KLuO2 [#194] by r2SCAN meta-GGA → formation energy -3.01 eV per atom
Li2ZnSiSe4 [Pna21] by HSEsol → formation energy -0.98 eV per atom